Computed values

compound & symmetry & system & method & result \\
\hline
Hf$_{2}$TiPt$_{9}$ & P$\bar{3}$m1, No. 164 & ε$_{biax}$ = -1.5% in the (0001) plane & r²SCAN & min. optical phonon freq. at Γ (imag. as negative) 69.13 cm⁻¹ \\
Ga$_{4}$B$_{2}$PSb$_{5}$ & P3m1, No. 156 & - & GGA-PBEsol & min. optical phonon freq. at Γ (imag. as negative) 33.32 cm⁻¹ \\
Cu$_{3}$Rh$_{2}$Pt & P3m1, No. 156 & - & SevenNet-l3i5 (machine-learned potential) & min. optical phonon freq. at Γ (imag. as negative) 47.77 cm⁻¹ \\
Ga$_{2}$AlAsSb$_{2}$ & P3m1, No. 156 & - & PET-OMat-S (machine-learned potential) & min. optical phonon freq. at Γ (imag. as negative) 41.81 cm⁻¹ \\
BeSn$_{2}$ZnTe$_{4}$ & C2/m, No. 12 & - & PET-MAD-S 1.6 (machine-learned potential) & min. optical phonon freq. at Γ (imag. as negative) -102.2 cm⁻¹ \\
Sc$_{3}$O & P6$_{3}$22, No. 182 & - & GGA-PBEsol & min. optical phonon freq. at Γ (imag. as negative) 149.1 cm⁻¹; basal-plane resistivity due to electron-phonon scattering at 300 K 162.7 μΩ-cm; c-axis resistivity due to electron-phonon scattering at 300 K 41.57 μΩ-cm; λ$_{ep}$ 0.527; electronic mean free path at T = 300 K 1.672 nm \\
MgNi$_{2}$In & P6$_{3}$/mmc, No. 194 & - & PET-OMat-S (machine-learned potential) & min. optical phonon freq. at Γ (imag. as negative) 89.16 cm⁻¹ \\
MgSnCl$_{6}$ & R$\bar{3}$, No. 148 & - & r²SCAN & min. optical phonon freq. at Γ (imag. as negative) 95.19 cm⁻¹; ε$_{∞}$ (isotropic average) 3.433; static refractive index n(0) averaged over directions 1.853 \\
CaMg$_{5}$P$_{4}$ & P$\bar{3}$m1, No. 164 & ε$_{biax}$ = +0.8% in the (0001) plane & GGA-PBEsol & min. optical phonon freq. at Γ (imag. as negative) 89.45 cm⁻¹; ε$_{∞}$ (isotropic average) 8.788; static refractive index n(0) averaged over directions 2.964; Δn (n$_{e}$ − n$_{o}$) 0.104 \\
TiWVC$_{3}$ & P3m1, No. 156 & ε$_{biax}$ = -0.5% in the (10$\bar{1}$0) plane & PET-OMAD-S (machine-learned potential) & min. optical phonon freq. at Γ (imag. as negative) 107.2 cm⁻¹ \\
Cd$_{4}$HgS$_{5}$ & R3m, No. 160 & - & GGA-PBEsol & min. optical phonon freq. at Γ (imag. as negative) 22.92 cm⁻¹; orientation-averaged phonon thermal conductivity at 300 K 3.630 W/(m·K); lattice contribution to the thermal conductivity normal to the c axis at 300 K 4.404 W/(m·K); mean κ$_{lat}$ of the monoisotopic crystal at T = 300 K 3.739 W/(m·K) \\
LaAuSb$_{2}$ & P4/nmm, No. 129 & - & PET-OMat-S (machine-learned potential) & min. optical phonon freq. at Γ (imag. as negative) 37.01 cm⁻¹ \\